DFT results

- CsMgAuTe2 in Cmme: r²SCAN mean electronic dielectric constant ε<sub>∞</sub> 5.078, mean long-wavelength refractive index 2.253
- CsRbH2Se2 in Pm: EV93 mean electronic dielectric constant ε<sub>∞</sub> 2.795, mean long-wavelength refractive index 1.672
- CdPb<sub>2</sub>S<sub>2</sub>Se in Cm, No. 8: PBEsol (remark: doubtful) mean electronic dielectric constant ε<sub>∞</sub> 14.10, mean long-wavelength refractive index 3.755
- Br<sub>5</sub>Fr<sub>2</sub>IRb<sub>4</sub> in C2/m, No. 12: r²SCAN mean electronic dielectric constant ε<sub>∞</sub> 2.502, mean long-wavelength refractive index 1.582